First-principles data

CoCu2GeSe4 in I-42m was studied in AM05+SOC, where its largest on-site spin moment equals 1.981 Bohr magnetons and its maximum magnitude of the site-projected orbital moment equals 0.200 Bohr magnetons.

Nb was studied in TPSS, where its computed bandgap equals 0.0 eV. In the lab, Nb (Im-3m) shows a band gap of 0 eV (a metal, no gap).